DFT results

magnesium monosulfide (MgS) in P42/mnm, pressurized to 6 GPa by HSE06+BSE → index of refraction at 589 nm (excitons included) 2.541; vs experimental value: MgS (Fm-3m) at ambient pressure: refractive index 2.268 (at 589 nm, 298 K)
Li3AuCl4 in R3m by r2SCAN50+SOC → calculated minimum direct band gap 5.865 eV
Y2SiTe in P4/mmm by r2SCAN+SOC → enthalpy of formation -1.2 eV/atom
AuNiS2 in R-3m by r2SCAN → bulk modulus B0 102 GPa
HfSnGe2O8 in Imm2 by HSEsol → calculated minimum direct band gap 3.379 eV
HfPtGa in P-6m2 by HSE06 → cell volume per atom 17 Å3/atom
Zr2PtAl3 in Cmmm by r2SCAN+SOC → calculated electronic band gap 0.0 eV
LiCaZrAu in F-43m by PBEsol → bulk modulus B0 69 GPa